Calculated properties

Calculations on interstitial H next to interstitial H in alpha-Al2O3 (R-3c) (charge -1, spin 1/2, about C1 symmetry, nucleus: Al with 6 O at 1.87 to 2.00 Å and 1 H at 1.91 Å, 1.91 Å from the atom with the most spin) with HSE (remark: this charge is never the stable one; the isotropic part lacks core polarization) yield a principal ²⁷Al hyperfine coupling of smallest magnitude of -21.7 MHz, an intermediate-magnitude principal value of the ²⁷Al hyperfine tensor of -31.4 MHz and an aluminum-27 A-tensor principal value with the largest magnitude of -31.4 MHz.